First-principles data

Y4W2Ge3C3 (C2/c, monoclinic) by r2SCAN → formation energy from the elements -0.6 eV/atom
Hf2Pd4Cu3 (C2/m) by r2SCAN → formation energy from the elements -0.5 eV/atom
Gd3Ru4Ge13 (Pm-3n) by r2SCAN → formation energy from the elements -0.4 eV/atom
Ca2Rh3Sn5 (Cmc21) by r2SCAN → formation energy from the elements -0.6 eV/atom
(O2)Zn2F6 (P2/c, monoclinic) by r2SCAN+rVV10 → formation energy from the elements -1.5 eV/atom
FeNi14Zn (Amm2, orthorhombic) by r2SCAN → formation energy from the elements 0.0 eV/atom
FeIr (R-3m, rhombohedral) by r2SCAN → formation energy from the elements -0.1 eV/atom
ZnAl2Te4 (Fd-3m, cubic) by r2SCAN+rVV10 → formation energy from the elements -0.5 eV/atom
Y2V2Si2C (C2/m, monoclinic) by r2SCAN → formation energy from the elements -0.7 eV/atom
Y4Bi3Se (Cmmm, orthorhombic) by r2SCAN+rVV10 → formation energy from the elements -1.3 eV/atom
Sr2MnIr4Ge3 (P-4m2) by r2SCAN → formation energy from the elements -0.6 eV/atom
CsMn(CO3)2 (P-1, triclinic) by r2SCAN+U → formation energy from the elements -1.8 eV/atom
MgVF6 (C2, monoclinic) by r2SCAN+U → formation energy from the elements -3.3 eV/atom
ternary skutterudite Rh2Ge3Se3 (R-3) by r2SCAN → formation energy from the elements -0.6 eV/atom
CuBeF5 (C2/c, monoclinic) by r2SCAN → formation energy from the elements -2.4 eV/atom
Sr3CeTh2P6 (C2/m) by r2SCAN+rVV10 → formation energy from the elements -1.6 eV/atom
ZnAt2O6 (P21) by r2SCAN → formation energy from the elements -0.7 eV/atom
NaSi3As3 (Pbam) by r2SCAN → formation energy from the elements -0.3 eV/atom
Zr3Ni3PdAs4 (Pm, monoclinic) by r2SCAN → formation energy from the elements -0.9 eV/atom
C16H13BrN2O3 (Cc, monoclinic) by r2SCAN+rVV10 → formation energy from the elements -0.1 eV/atom
Rb2KNi2F7 (I4/mmm) by r2SCAN+U → formation energy from the elements -2.7 eV/atom
Zn2Ga3Al (P21/m, monoclinic) by r2SCAN → formation energy from the elements 0.1 eV/atom
Zr7Co2Au2 (Imm2, orthorhombic) by r2SCAN → formation energy from the elements -0.3 eV/atom
Zr5Ru6Sb (Immm, orthorhombic) by r2SCAN → formation energy from the elements -0.6 eV/atom
BaPtSi4 (C2/m, monoclinic) by r2SCAN → formation energy from the elements -0.4 eV/atom
In7Bi (I4/mmm) by r2SCAN → formation energy from the elements 0.0 eV/atom
La2Pd4Cu3 (Cmce) by r2SCAN → formation energy from the elements -0.5 eV/atom
Ti4VH10 (I4/m, tetragonal) by r2SCAN → formation energy from the elements -0.5 eV/atom
Ga5Al2 (P4/mbm, tetragonal) by r2SCAN → formation energy from the elements 0.1 eV/atom
BaPuO4 (Pbcm) by r2SCAN+U → formation energy from the elements -3.0 eV/atom
Ca3HfTa3N8 (R-3m, rhombohedral) by r2SCAN → formation energy from the elements -1.5 eV/atom
K2Ni2USe4 (P-1, triclinic) by r2SCAN → formation energy from the elements -1.1 eV/atom